DFT results

Compound  Space group  System  Functional  Remark  Result
Sn5Ge6C  Cm  -  DFT-r2SCAN  -  electronic DOS in a window of about ±0.4 eV centered on the Fermi energy 0.109 states/eV per atom
PdNiGe  P21/m, No. 11  -  DFT-PBEsol  -  atomic volume 13.3 Å^3/atom
NbTi5Si6  Immm, No. 71  neutral C(i), 24-atom simulation cell, with respect to the elemental phases  DFT-r2SCAN  -  E_form 1.66 eV
Tl2MnSnTe4  I-42m, No. 121  neutral Vac(Sn), cell size N_atoms = 32  DFT-r2SCAN  not the ground state  M_tot per cell 16 μB; max. atomic spin moment ms 4.470 μB
K2PdS2  Cmc21  (010) surface, 17.2 Å film  AM05  -  calculated smallest direct gap 0.698 eV
Y2CuS  P21/m, No. 11  -  DFT-r2SCAN  -  calculated band-gap energy 0.00 eV
SnGeSi4N8  Pm  neutral Si vacancy (site 1 of 4), 28-atom cell  DFT-r2SCAN  doubtful: the cell, or its vacuum, may be too small for this result  mean radial shift ⟨Δr⟩ of the defect's first neighbours (negative if inward) 0.382 angstrom; maximum displacement of a host atom from its unrelaxed position 0.990 angstrom
hexagonal BaTiO3  -  Sc(Ti) (site 1 of 2), site fraction 1/6  optB86b-vdW  -  M_tot per cell 0.943 μB; max. atomic spin moment ms 0.096 μB
Al4CO4  Cmc21, No. 36  Nb(Al) (site 3 of 3), 12.5% Nb substitution  MS2  -  M_tot per cell 2 μB
Cd3Mg2ZnSe5Te  Cm, No. 8  -  DFT-r2SCAN  -  atomic volume 28.0 Å^3/atom
RuSn2  I4/mcm  -  PBEsol+DMFT  -  long-time d-shell moment in the paramagnet (maximum over sites) 0.135 μB; max. d-shell μ_inst 1.456 μB
WOF3  -  isolated sheet  N12  -  WF 5.77 eV